Simulation summary

formula; functional; remark; result
Pnma HfSi(001) on P4mm PbTiO3(100); r2SCAN+rVV10 with HSE06 band edges; this method failed a lab check: a barrier's change between two metals on one substrate; "Φ_Bn 0.224 eV; Φ_Bp 2.63 eV"
Rh(001) on Hf-ended SrHfO3(101) (orthorhombic perovskite structure); r2SCAN+rVV10 with HSE06 band edges; -; Φ_Bn 3.06 eV
NdPt2(110) [Fd-3m]/ceria(110) [Fm-3m] interface; r2SCAN+rVV10 with HSE06 band edges; "this method failed a lab check: a barrier's change between two metals on one substrate; 4f levels left out"; "Φ_Bn 0.717 eV; Φ_Bp 2.76 eV"
Fm-3m ScS(100) on I4/mmm Th2N2Te(103); r2SCAN+rVV10 with HSE06 band edges; this method failed a lab check: a barrier's change between two metals on one substrate; "Φ_Bn 0.444 eV; Φ_Bp 1.60 eV"
tantalum disulfide (0001) [P63/mmc]/cadmium selenide (0001)A [P63mc] interface; r2SCAN+rVV10 with HSE06 band edges; this method failed a lab check: a barrier's change between two metals on one substrate; "Φ_Bn 1.30 eV; Φ_Bp 0.156 eV"
monolayer PtS2 on 1T-TaSe2; r2SCAN+rVV10 with HSE06 band edges; this method failed a lab check: a barrier's change between two contacts, against spectra; "Φ_Bn 0.753 eV; Φ_Bp 1.90 eV"
P63/mmc Co(0001) on P-4m2 InGaAs2(100) [zincblende (110)]; r2SCAN+rVV10 with HSE06 band edges; this method failed a lab check: a barrier's change between two metals on one substrate; "Φ_Bn -0.111 eV; Φ_Bp 0.670 eV"
calcium(110) [Fm-3m]/CaNb2O4(010) [Pbcm] interface, coincidence cell 2; r2SCAN+rVV10 with HSE06 band edges; this method failed a lab check: a barrier's change between two metals on one substrate; "Φ_Bn 1.27 eV; Φ_Bp 0.819 eV"
sodium(110) [Im-3m]/AlInN2(010) [Pmc21] [wurtzite (10-10)] interface; r2SCAN+rVV10 with HSE06 band edges; this method failed a lab check: a barrier's change between two metals on one substrate; "Φ_Bn 0.904 eV; Φ_Bp 1.61 eV"
Fm-3m TiN(100) on F-43m Li2AgSb(110), fit 2; r2SCAN+rVV10 with HSE06 band edges; this method failed a lab check: a barrier's change between two metals on one substrate; "Φ_Bn 0.843 eV; Φ_Bp -0.178 eV"
palladium monosilicide/InGaP2(001) interface; r2SCAN with HSE06 band edges; "this method failed a lab check: a barrier's change between two contacts on one III–V crystal; this method failed a lab check: a barrier's change between two nitrides or other such compounds on Si or Ge"; "Φ_Bn 1.03 eV; Φ_Bp 0.706 eV"
Fm-3m Al(111) on Fddd Ag2SO4(001); r2SCAN+rVV10 with HSE06 band edges; this method failed a lab check: a barrier's change between two metals on one substrate; "Φ_Bn 0.808 eV; Φ_Bp 2.35 eV"